| crystal | symmetry | measured | theory | remark | calculated energy gap [eV] |
|---|---|---|---|---|---|
| Mg₂Sr₂KO₂F₅ | I4/mmm | - | hybrid DFT (HSE06) | - | 5.9 |
| ScCu2P2 | I4/mmm | - | DFT (r2SCAN) | - | 0.0 |
| trisilicon tetranitride (Si₃N₄) | C2/m | Si3N4 (amorphous): band gap 5.0 eV (stoichiometric) | hybrid DFT (HSE06) | - | 5.2 |
| VMg₄S₅ | I4/m | - | hybrid DFT (HSE06) | - | 3.1 |
| SnHo₂Na₂Ge₃Te₈ | Pm | - | r²SCAN+rVV10 | 4f levels left out | 0.8 |
| Hf₃Ba₄O₉F₂ | P4/nmm | - | hybrid DFT (HSE06) | - | 4.9 |
| LuBa₃LiSi₂N₆ | Cc | - | r²SCANh | - | 3.0 |
| Al₄Zn₂Au₃Pd₃ | Immm | - | DFT (r2SCAN) | - | 0.0 |
| CuRuScTe | F4̄3m | - | hybrid DFT (HSE06) | - | 0.0 |
| TiSi₂N₄ | P3̄m1 | - | hybrid DFT (HSE06) | - | 1.6 |
| Al₃KSi₂F₁₈ | P3̄m1 | - | hybrid DFT (HSE06) | - | 9.4 |
| YScBr3 | C2/m | - | HSE06+D3 | - | 1.1 |